DFT results

crystal; case; functional; remark; Hf 4f7/2 core ionization energy (relative to the vacuum level of the surface with no adsorbate, calibrated using one experimental peak) [eV]
amorphous HfO2 with 6.7 OH per nm²; "surface Hf atom (bonded to 6 O, and to Cl of the adsorbate; 3.1 Å below the adsorbate-free surface's top heavy atom) beside the adsorbed product of the step O-H* + TaCl5 → O-TaCl4* + HCl, coverage 0.84 per nm²"; PBEsol ΔSCF on r²SCAN+rVV10 geometries; "its lab check passed, but had no case like this; one small patch, and a learned potential made the glass; its calibration, in a metal, may not carry over; the product may have lower forms; less sure for a transition metal in a compound"; 20.67